DFT results

formula & symmetry & theory & result \\
\hline
Ru8B7P & Pmm2 & DFT (r2SCAN) & formation energy with respect to competing phases 31 meV per atom; DOS at the Fermi level 0.30 per eV per atom \\
GeNBr & P21, no. 4 & r²SCAN+rVV10 & formation energy with respect to competing phases 36 meV per atom \\
Rb3As7 & P-1 & r²SCAN+rVV10 & formation energy with respect to competing phases 10 meV per atom \\
NbTeSe & Pmmn, no. 59 & r²SCAN+D4 & formation energy with respect to competing phases 10 meV per atom; DOS at the Fermi level 0.59 per eV per atom \\
Ba2Fe2O5 & I-42m, no. 121 & r²SCAN+rVV10 & formation energy with respect to competing phases 66 meV per atom \\
Mn2Fe8Co7B2 & Cmmm, no. 65 & DFT (PBE) & formation energy with respect to competing phases 22 meV per atom; DOS at the Fermi level 0.67 per eV per atom \\
Mg4Ni2SiO8 & I4/mmm, no. 139 & r²SCAN+U & formation energy with respect to competing phases 40 meV per atom \\
LaBe3As3 & P-31m, no. 162 & DFT (r2SCAN) & formation energy with respect to competing phases 27 meV per atom \\
FeRhF6 & R-3, no. 148 & r²SCAN+U & formation energy with respect to competing phases 22 meV per atom \\
Pb3O4 & C2/m, no. 12 & r²SCAN+rVV10 & formation energy with respect to competing phases 30 meV per atom \\
UPS & P4/nmm, no. 129 & DFT (r2SCAN) & formation energy with respect to competing phases 12 meV per atom \\
Na2Li3AuS3 & C2/m, no. 12 & DFT (r2SCAN) & formation energy with respect to competing phases 40 meV per atom \\
KCaAs & F-43m & r²SCAN+rVV10 & formation energy with respect to competing phases 364 meV per atom \\
Gd2YH4 & P-3m1, no. 164 & DFT (r2SCAN) & formation energy with respect to competing phases 29 meV per atom; DOS at the Fermi level 0.26 per eV per atom \\
RhAsTe & Pmn21, no. 31 & r²SCAN+rVV10 & formation energy with respect to competing phases 28 meV per atom; DOS at the Fermi level 0.08 per eV per atom \\
RaPoF6 & R-3m, no. 166 & DFT (r2SCAN) & formation energy with respect to competing phases 57 meV per atom \\
Mn5Fe2S8 & P-42m, no. 111 & DFT (r2SCAN) & formation energy with respect to competing phases 35 meV per atom \\
CsFeO2 & Ima2, no. 46 & r²SCAN+U & formation energy with respect to competing phases -107 meV per atom \\
Cs2AuI7 & I4/mmm, no. 139 & r²SCAN+rVV10 & formation energy with respect to competing phases 28 meV per atom \\
Cu2Co9O11 & C2/m, no. 12 & r²SCAN+U & formation energy with respect to competing phases 37 meV per atom \\
Li2AuBi & P-3m1, no. 164 & DFT (r2SCAN) & formation energy with respect to competing phases 50 meV per atom; DOS at the Fermi level 0.18 per eV per atom \\
N2S7O5 & P1, no. 1 & r²SCAN+D4 & formation energy with respect to competing phases 299 meV per atom \\
TiMoBr6 & P42/m, no. 84 & r²SCAN+U+rVV10 & formation energy with respect to competing phases 39 meV per atom \\
Ba3Ca3P2S4 & P-62m, no. 189 & HSEsol & formation energy with respect to competing phases 128 meV per atom \\